At the PBE0-D3(BJ)//ωB97X-D3(BJ) level, the gas-phase conversion of NbCl₅ to Nb(SiH₃)Cl₄ via silylation by Si₂H₆ with release of SiH₃Cl (remark: not checked against measurements) shows a reaction enthalpy ΔH_r (298 K) of 8.0 kJ mol⁻¹. According to transition-state theory on r²SCAN+rVV10, the reaction MoO2Cl2 → MoO2Cl* + Cl* at a full inhibitor layer of HCOOH (bound by HCOOH → CHO2* + ½ H2; 7.2 per nm²), less one molecule per cell, on clean molybdenum (110) surface (supercell area 1.54 nm², p_gas = 10 Pa) (remark: not checked against measurements; with estimated vibrations) has an Arrhenius activation energy of the reaction from the adsorbed state at 400 °C of 0.92 eV, a log10 A (s⁻¹), reaction from the adsorbed state, 400 °C of 13.2, a common logarithm of the forward reaction rate coefficient (per second, from the adsorbed state) at 400 °C of 6.4, a log10 k_r (reverse reaction, k_r in s⁻¹) at 400 °C of 12.6 and a log₁₀ of the forward reaction rate per surface site (s⁻¹) at 400 °C, back reaction ignored of 4.2. At the r²SCAN on r²SCAN+rVV10 geometries level, a surface Ti atom (bonded to 5 N, and to O of the adsorbate; 0.1 Å below the adsorbate-free surface's top heavy atom; one of 2 alike) beside intact adsorbed tBuCOOH on TiN(100) (clean surface) (adsorbate coverage of 0.86 per nm²) (remark: at best metastable, as a reacted form is lower) shows a ground-state Bader charge of Ti of 1.87 e, a Bader charge on Ti in the core-hole state, including the charge of the hole of 1.49 e and a peak-to-peak variation of the initial-state titanium 2p3/2 shift among like atoms of 0.21 eV. At the HSE06 ΔSCF on r²SCAN+rVV10 geometries level, a C atom (in a molecule with no bond to the surface; bonded to 3 H and N; one of 8 alike) of intact adsorbed Mo(NMe2)4 on am-SiO₂ with a surface OH concentration of 4.1 per nm² (adsorbate coverage of 0.69 per nm²) (remark: not checked against measurements; one small patch, and a learned potential made the glass; the surface is metastable, as it has a lower form; at best metastable, as a reacted form is lower) shows a core-level C 1s binding-energy shift (relative to C bonded to 3 H and N in gaseous Mo(NMe2)4) of 0.30 eV. According to DFT (PBEsol), a single Mo adatom on Rh(111) covered by one pseudomorphic Co layer (remark: the same calculation in r2SCAN+rVV10 missed its lab check on metal adatoms; the adatom is metastable, as it's lower once it enters or rearranges the surface; it's partly embedded in the top layer; the added element's arrangement is assumed) has an adsorption energy relative to the free atom (negative = bound) of -6.153 eV. According to DFT (PBEsol), ZrO₂ in the polar orthorhombic Pca2_1 structure with Al replacing 6.25% and Y replacing 6.25% of the cations, charge-balanced by vacancies on 3.12% of the O sites (fully relaxed (zero stress), one Zr₂₈Al₂Y₂O₆₂ SQS realization, single ferroelectric domain, Voigt axes 1 ∥ long lattice vector and 3 ∥ P counted from fluorite) (remark: not checked against measurements; a more distorted form of the stress-free polar phase is lower) has an elastic constant C11 of 295 GPa, an elastic constant C22 of 349 GPa, an elastic constant C33 of 330 GPa, an elastic constant C23 of 120 GPa, an elastic constant C13 of 99 GPa and an elastic constant C12 of 129 GPa. At the rev-vdW-DF2 on r²SCAN+rVV10 geometries level, one Bi atom on a suspended graphene membrane with a four-atom pore made by removing one C and the three atoms bonded to it (remark: not checked against measurements; assumes that the spin changes freely) shows an activation energy for penetration of the sheet from the site where it lands of 2.72 eV. According to PBE0-D3(BJ)//ωB97X-D3(BJ) (ωB97X-V for some structures), the gas-phase addition MoOCl4 + CH3OH → Mo(CH3O)(OH)Cl4 (remark: not checked against measurements) has a 298 K activation enthalpy for the singlet channel measured from the separated-reactant asymptote of 80.3 kJ mol⁻¹.